Simulation summary

1. YAu7Zn5 (Imm2): DFT-r2SCAN average volume per atom 17 Å³ per atom